Calculated properties

RbY(TeO3)2 in Pnma was studied in r2SCAN meta-GGA, where its mean electron effective mass equals 1.70 m_e. Ba2Mg2B2TeO10 in Cmce, orthorhombic was studied in r2SCAN meta-GGA, where its mean electron effective mass equals 0.69 m_e. MgAl2Se2S2 in R-3m was studied in r2SCAN+rVV10, where its mean electron effective mass equals 0.43 m_e. Within r2SCAN meta-GGA, ZnPbP14 in Pnma, orthorhombic is found to have a mean electron effective mass of 1.00 m_e. Ba2MgBiAs in Cmc2_1, orthorhombic was studied in r2SCAN+rVV10, where its mean electron effective mass equals 0.22 m_e. Tl3Mg2Br7 in Cmmm, orthorhombic was studied in r2SCAN+rVV10, where its mean electron effective mass equals 0.48 m_e. TlCuCoCl6 in P1, triclinic was studied in r2SCAN+U+rVV10, where its mean electron effective mass equals 7.00 m_e. Within r2SCAN+U, Cu2FeAlO4 in P-3m1, trigonal is found to have a mean electron effective mass of 2.80 m_e. Within r2SCAN+rVV10, CdAl2Br6Cl2 in P-3, trigonal is found to have a mean electron effective mass of 0.54 m_e. Within r2SCAN+rVV10, K2NpSbTe4 in P2/m, monoclinic is found to have a mean electron effective mass of 0.27 m_e. Within r2SCAN meta-GGA, Cs2LiFe(CN)6 in Fm-3m, cubic is found to have a mean electron effective mass of 3.40 m_e. Cs2PaI2Cl4 in I4/mmm, tetragonal was studied in r2SCAN+rVV10, where its mean electron effective mass equals 8.30 m_e. Re2NS2Cl11 in C2/c, monoclinic was studied in r2SCAN+rVV10, where its mean electron effective mass equals 21.00 m_e. NaTlP2O6 in C2/c, monoclinic was studied in r2SCAN meta-GGA, where its mean electron effective mass equals 0.65 m_e. RbTaTeO6 in P-31c, trigonal was studied in r2SCAN meta-GGA, where its mean electron effective mass equals 0.77 m_e. Within r2SCAN+rVV10, TlBeGaBr4 in P2_1/m, monoclinic is found to have a mean electron effective mass of 0.57 m_e. Within r2SCAN+rVV10, C27H29NO6S in P1, triclinic is found to have a mean electron effective mass of 6.80 m_e. C17H20N2 in P21 was studied in r2SCAN+rVV10, where its mean electron effective mass equals 18.00 m_e. K2RhO2F in P-3m1 was studied in r2SCAN meta-GGA, where its mean electron effective mass equals 6.90 m_e. Within r2SCAN meta-GGA, akimotoite (magnesium metasilicate) in R-3, rhombohedral is found to have a mean electron effective mass of 0.41 m_e. InGeWO6 in P4_2nm, tetragonal was studied in r2SCAN+U, where its mean electron effective mass equals 2.10 m_e. Within r2SCAN meta-GGA, Li2NiP2S6 in P312, trigonal is found to have a mean electron effective mass of 17.00 m_e. Within r2SCAN meta-GGA, Cs2Li2ZnF6 in R-3m, rhombohedral is found to have a mean electron effective mass of 0.54 m_e. Within r2SCAN+rVV10, Cs2PtBrCl5 in I4mm, tetragonal is found to have a mean electron effective mass of 0.80 m_e. lithium chloride monoammoniate in Cmc2_1, orthorhombic was studied in r2SCAN+rVV10, where its mean electron effective mass equals 0.52 m_e. Within r2SCAN meta-GGA, SrYAgSe2S in Cmcm is found to have a mean electron effective mass of 0.67 m_e. angelellite (Fe4O3(AsO4)2) was studied in r2SCAN+U, where its mean electron effective mass equals 13.00 m_e. Within r2SCAN+U, CsFeOsO6 in P312, trigonal is found to have a mean electron effective mass of 1.80 m_e. Within r2SCAN meta-GGA, La4Bi2O9 in P1, triclinic is found to have a mean electron effective mass of 1.60 m_e. Within r2SCAN+rVV10, C5H6MnN8 in Fdd2, orthorhombic is found to have a mean electron effective mass of 8.70 m_e. Within r2SCAN meta-GGA, SrGaPO in P6_3mc, hexagonal is found to have a mean electron effective mass of 0.31 m_e. K2Mg2PoO6 in C2/m, monoclinic was studied in r2SCAN meta-GGA, where its mean electron effective mass equals 0.76 m_e.